The band of the Ge-Si stretch of SiH2 bonded to Ge and Si (mixed with the motion of the slab's own bonds; one mode per cell) at the reacting site after the step Si2H6(g) → Si2H5* + H* (at the two atoms of one dimer (bare Si and bare Ge)) on bare Si(001)-2×1 (simulation cell of 2.4 nm²) was studied in r2SCAN+rVV10 (remark: not checked against measurements; this method's intensities are noisy on Si and Ge, and weak ones by twofold or more; the product may have lower forms), where its infrared intensity (per cell, field normal to the surface) equals 0.0 km/mol. the Cu_4 cluster on α-cristobalite SiO2(101) (4.9 Si-H/nm²) (unreacted on the surface) was studied in r2SCAN+rVV10 (remark: this method missed its lab check; rests on an intact structure that is metastable against reacting with the surface), where its energy of the heaped or upright form less the flat-lying form equals 0.77 eV. the bond-breaking step Si2H6* → SiH3SiH2* + H* on silicon-precovered ruthenium (0001), 11.8 Si nm⁻² (A = 1.02 nm²) was studied in harmonic transition-state theory on optB88-vdW//rev-vdW-DF2 (remark: the same calculation in rev-vdW-DF2 missed its lab check on clean surfaces' barriers; the surface itself rearranges; the layer rearranges into a lower form than its reference; the layer has a lower arrangement that the search missed), where its log10 of the backward rate constant in s⁻¹ (300 °C, per site at unit coverages) equals -1.7. Within ωB97X-D3(BJ), gaseous Zr(allyl)Cl3⁺ (doublet, cation of: (allyl)trichlorozirconium) is found to have a Hirshfeld charge on the Zr atom of 0.71 e, a Hirshfeld charge on the allyl ligand of 0.51 e, a Hirshfeld charge on each Cl atom of -0.07 e, a Hirshfeld spin population on the Zr atom of 0.10, a Hirshfeld spin population on the allyl ligand of 0.82 and a lowest Hirshfeld spin population on one Cl atom of 0.00. aqueous Si–O scission in a SiF3-OSi(OH)3 cluster used to model SiO2 (H2O as the attacking species, ethylenediamine as the promoter) (explicit solvation by 3 further H2O, 1 mol dm⁻³ etchant, associative mechanism as an alternative to the lowest route found) was studied in ωB97M-V/SMD//B3LYP-D4 (remark: this method missed its lab check), where its Gibbs energy barrier at 25 °C (largest rise from the reactants or any minimum reached first) equals 38.9 kJ/mol. Within HSE06+rVV10 on r2SCAN+rVV10 geometries, one Ru atom on free-standing pristine monolayer GaS (where it lands, in a periodic sheet of 64 atoms) is found to have a highest filled level relative to the vacuum (on the atom's side) of -4.83 eV and a lowest empty level relative to the vacuum (on the atom's side) of -3.47 eV. HCHO adsorbed on Co/Si-terminated CoSi(100) was studied in rev-vdW-DF2 (remark: this method missed its lab check), where its adsorption energy (negative if bound) equals -1.47 eV and its formation energy (against CH4(g), H2O(g) and H2(g)) equals 0.87 eV. The coherent twin boundary with (111) as the twin plane in aluminum arsenide (AlAs) in F-43m (rotation twin, 2% biaxial tensile strain in the plane) was studied in LDA on r2SCAN geometries (remark: not checked against measurements), where its fault energy equals 13.0 mJ/m². the reaction CNH* → NH* + C* on Ni/Si-terminated NiSi(010) (axes b < a < c) was studied in rev-vdW-DF2 (remark: this method missed its lab check), where its activation barrier from the adsorbed reactant equals 1.09 eV. Within HSE06, SnMo6S8 in R-3 (r2SCAN structure) is found to have a mean Fermi velocity of 2.12 ×10⁵ m/s. La on Hf's site in monoclinic HfO2 in P21/c (in its lowest form at each charge) was studied in r²SCAN (remark: not checked against measurements), where its transition level above valence band (0/-1) equals 0.16 eV, its pressure coefficient of the transition level's height above the valence band (0/-1) equals 7 meV/GPa and its pressure coefficient of the transition level's depth below the conduction band (0/-1) equals -2 meV/GPa. the gas-phase dissociative electron attachment e⁻ + Ta(NEt2)2 → Ta(NEt2)⁻ + NEt2 was studied in B2GP-PLYP-D3(BJ)//ωB97X-D3(BJ) (remark: not checked against measurements), where its thermochemical threshold energy at 0 K equals 4.05 eV. Within rev-vdW-DF2, the MoSi2(10-11) surface reaction CO2* → CO* + O* (hexagonal crystal structure, Si-terminated slab) is found to have a C-O distance in the transition state (breaking bond) of 2.58 Å, a magnitude of the transition state's imaginary frequency (rigid slab) of 18 cm-1, a net Bader charge on the adsorbate in the transition state of -1.81 e and a zero-point correction to the forward barrier of -0.07 eV. Within HSE06, N-vacancy defect near the interface between Si3N4 and Si(001) (interface 2, depth 4.3 Å into a-Si3N4, 3 silicon neighbors) (remark: one site in one model) is found to have a net spin moment (charge state -1) of 0.00 μB and a shortest distance across the vacancy, Si-Si (charge state -1) of 2.47 Å. An O atom (neighbours Ga at 1.84 Å (which has 3 O), Zn at 1.92 Å (4 O), Ga at 2.18 Å (5 O); 2.02 Å from the defect) at an O vacancy holding one H (charge 0; as H on metal; the missing O was bonded to 2 Ga and 1 Zn; nearest metals Zn at 1.8 Å, Ga at 1.8 Å, Ga at 2.4 Å, Ga at 3.0 Å and Ga at 3.3 Å) in amorphous Ga-Zn oxide (Ga:Zn = 2:1) was studied in r²SCAN (remark: a learned potential made the glass; this form is never the stable one in HSE06), where its net s spin on the atom (in its PAW sphere) equals 0.008 electrons and its net p spin on the atom (in its PAW sphere) equals 0.116 electrons. Within r²SCAN, substitutional F at the O site in a-InGaZnO with In:Ga:Zn = 1:3:2 (on O site, pre-defect bond distances to Ga/In/In = 1.85/2.09/2.09 Å, E_C − E_F = 0, w.r.t. ½F2 and ½O2) (remark: a learned potential made the glass; not checked against measurements; one site in one model; in a larger cell the conduction band may take its electrons) is found to have a formation energy (charge -1) of 0.22 eV. gaseous GeCl3(NiPr2) (name: trichloro(diisopropylamino)germane) was studied in binary-encounter-Bethe (BEB) theory on Hartree-Fock orbitals with an ωB97M-V threshold (remark: not checked against measurements), where its total electron-impact ionization cross section at 70 eV equals 28.7 Å², its total electron-impact ionization cross section at 100 eV equals 28.0 Å², its total electron-impact ionization cross section at 200 eV equals 22.1 Å², its total electron-impact ionization cross section at 500 eV equals 12.9 Å² and its total electron-impact ionization cross section at 1000 eV equals 7.77 Å². An O atom (bonded to 1 In and 2 Zn; 3.07 Å from the defect) at interstitial H (charge -1; as H on metal; nearest metals Zn at 1.6 Å, Zn at 2.0 Å, Zn at 2.6 Å, Ga at 3.1 Å and Ga at 3.2 Å) in low-density a-InGaZnO4 (ρ = 5.53 g/cm³) was studied in LAK on r2SCAN geometries (remark: such values missed their lab check; a learned potential made the glass; usually not the lowest form at this charge), where its quadrupole coupling C_Q of ¹⁷O equals 4.55 MHz. O at the asymmetric 35.4° grain boundary (1 -4 1)/(-11 -4 5) (Σ27) in fcc Cu (lowest configuration found in the search, areal density 2.46 solute atoms/nm²) was studied in PBEsol + Landauer transport (remark: the same calculation in r2SCAN missed its lab check on pure metals' clean boundaries; the solute changed the boundary's structure), where its specific resistance added to the clean boundary's equals 0.317 fΩ m², its specific resistance equals 0.485 fΩ m², its mean electron reflection probability equals 35.5 % and its Landauer conductance per area equals 0.7313 ×10¹⁵ S/m². gaseous GeMe2I2 (name: diiododimethylgermane) was studied in CCSD(T)//ωB97X-D3(BJ) (remark: not checked against measurements), where its vertical ionization energy equals 9.11 eV, its adiabatic ionization energy (the cation is rearranged) equals 8.78 eV and its adiabatic electron affinity equals 1.21 eV. Within r²SCAN, interstitial-type O defect near the boundary of non-crystalline SiO2 on non-crystalline InGaZnO4 (on the a-InGaZnO4 side, 1.1 Å from interface 2, bonds: 3 In at charge +2, 1 Ga and 2 Zn at charge -2, Fermi level at the valence band maximum of a-InGaZnO4, chemical potential from O2 molecules) (remark: one site in one model; not converged with the cell's size; not checked against measurements) is found to have a formation energy (charge -2) of 2.62 eV. the gas-phase dissociative electron attachment e⁻ + Si(NEtMe)(OMe)3 → Si(OMe)3 + NEtMe⁻ was studied in B2GP-PLYP-D3(BJ)//ωB97X-D3(BJ) (remark: not checked against measurements), where its thermochemical threshold energy at 0 K equals 3.77 eV. Mn substituting for Al in CsCl-type ruthenium aluminide was studied in RPBE (remark: not checked against measurements), where its relaxation volume equals -0.8 Å³, its local moment on the solute equals 2.6 μB, its change in the total moment from the defect equals 2.2 μB, its slope of the formation energy with tensile biaxial strain in the (001) plane equals 10 meV/% and its slope of the formation energy with tensile strain under uniaxial stress along [100] equals 4 meV/%. Within r2SCAN molecular dynamics, one impact of a neutral 5 eV Cl atom on clean W(110) surface (impact along the surface normal, target point offset 0.1 Å from the highest W, initial lateral distances 0.10 Å to top W and 1.48 Å to subsurface W (2.1 Å deep), substrate temperature 0 K, depths referenced to the highest host atom, positive inward) (remark: one trajectory, not a mean) is found to have a depth of the projectile (at 62.2 fs) of -2.97 Å.